DFT results

Task: estimate the optB88-vdW//rev-vdW-DF2 result for *NH3 + *I → *NH2 + *HI on Mo(321) (remark: not checked against measurements).
Answer: reaction energy (each species adsorbed separately) 1.16 eV

Q: What does RPBE//rev-vdW-DF2 give for the reaction Ru(cyclo[CCH2CH2CHCHCH2CH2CH])* → Ru* + cyclo[CCH2CH2CHCHCH2CH2CH]* on Ru(0001) (remark: this method puts whole depositions too far uphill)?
A: The reaction energy (each species adsorbed separately) is 0.38 eV.